First-principles data

Crystal  Space group  Case  Method  Result
C6H10Cu4I4N8S2  P-1  -  r2SCAN+rVV10  layer exfoliation energy 14.8 meV Å⁻²; exfoliation energy per atom 30 meV atom⁻¹; single-layer ionization energy (IE) 4.48 eV
Mo3S3Se  R-3, No. 148  random alloy  DFT (r2SCAN)  ΔH_mix 1.8 meV atom⁻¹; interaction parameter of mixing Ω_mix 0.017 eV per shared site; density 5.46 g/cm^3; (V − V_Vegard)/V_Vegard 0.6 %